Calculated properties

[r2SCAN] MnNiS4, P dopant on a S site (P(S)) (next to 1 Mn and 2 Ni) in a sheet, 1 of 24 replaced: lattice constant a = 3.344 Å, lattice constant b = 5.799 Å, height between the outermost atoms = 2.637 Å, mean distance from the doped site to its 3 nearest neighbours = 2.243 Å, change in area per atom = 0.900 %
[r2SCAN] LaGe2NbO8 (space group I-4, no. 82), Sr dopant on a La site (Sr(La)), 1 of 4 replaced: lattice constant a = 4.927 Å, lattice constant c = 11.22 Å, mean distance from the doped site to its 8 nearest neighbours = 2.468 Å, change in volume per atom = -0.043 %
[r2SCAN] trirutile NiTa2O6, Cu dopant on a Ni site (Cu(Ni)), 1 of 4 replaced: lattice constant a = 4.728 Å, lattice constant c = 9.106 Å, mean distance from the doped site to its 6 nearest neighbours = 2.096 Å, change in volume per atom = 0.267 %
[PBEsol] Co2NiCu (space group P3m1, no. 156): lattice constant a = 2.465 Å, lattice constant c = 8.071 Å
[r2SCAN] Ti2ZnSn (space group I4/mmm, no. 139), Ta dopant on a Ti site (Ta(Ti)), 1 of 18 replaced: lattice constant a = 4.050 Å, lattice constant c = 8.313 Å, mean distance from the doped site to its 12 nearest neighbours = 2.892 Å, change in volume per atom = 0.165 %
[r2SCAN] Ga8P5As3 (space group P1), Sb substituting for As (site 3 of 3), 1 in 6: lattice constant a = 3.934 Å, lattice constant b = 8.776 Å, lattice constant c = 10.41 Å, mean distance from the doped site to its 4 nearest neighbours = 2.573 Å, change in volume per atom = 1.548 %
[r2SCAN] KLaGeS4 (space group P21): lattice constant a = 6.720 Å, lattice constant b = 6.781 Å, lattice constant c = 8.723 Å
[r2SCAN] Pt5Cu2Ga (space group Pbam, no. 55), Pd dopant on a Cu site (Pd(Cu)), 1 of 8 replaced: lattice constant a = 5.412 Å, lattice constant b = 10.77 Å, lattice constant c = 3.932 Å, mean distance from the doped site to its 12 nearest neighbours = 2.758 Å, change in volume per atom = 0.731 %
[PBEsol] La2ReO5 (space group I4/m): lattice constant a = 8.883 Å, lattice constant c = 5.983 Å, density = 7.653 g/cm³, mean distance to the nearest neighbour = 2.099 Å, shortest distance between two atoms = 1.921 Å
[r2SCAN] Ti3Ni2Au3 (space group P-62m, no. 189), Ta dopant on a Ti site (Ta(Ti)), 1 of 9 replaced: lattice constant a = 6.769 Å, lattice constant c = 3.076 Å, mean distance from the doped site to its 12 nearest neighbours = 2.825 Å, change in volume per atom = 0.489 %
[r2SCAN+D3(BJ)] Zr2NbSe6 (space group C2/m, no. 12): lattice constant a = 16.53 Å, lattice constant b = 3.675 Å, lattice constant c = 7.639 Å, density = 5.580 g/cm³, mean distance to the nearest neighbour = 2.640 Å, β of the conventional cell = 106.0 °
[r2SCAN] Hf5In (space group P4/mmm, no. 123): lattice constant a = 3.136 Å, lattice constant c = 13.59 Å
[r2SCAN+rVV10] ZrSe3 (space group P21/m, no. 11), Si dopant on a Se site (Si(Se)) (site 2 of 3), 1 of 24 replaced: lattice constant a = 5.319 Å, lattice constant b = 3.756 Å, lattice constant c = 9.567 Å, mean distance from the doped site to its nearest neighbour = 2.334 Å, change in volume per atom = -2.604 %
[r2SCAN] MgCd2STe2 (space group P3m1), Hg substituting for Cd (next to 3 S and 1 Te), 1 in 8: lattice constant a = 4.457 Å, lattice constant c = 10.93 Å, mean distance from the doped site to its 4 nearest neighbours = 2.727 Å, change in volume per atom = 0.234 %
[HSE06] CaTeO4 (space group Pbcn, no. 60): lattice constant a = 5.254 Å, lattice constant b = 12.69 Å, lattice constant c = 4.994 Å
[r2SCAN] YSc3In4N8 (space group R3m, no. 160), O dopant on a N site (O(N)) (site 2 of 8), x_O = 4.17%: lattice constant a = 3.278 Å, lattice constant c = 63.98 Å, mean distance from the doped site to its 6 nearest neighbours = 2.381 Å, change in volume per atom = 0.081 %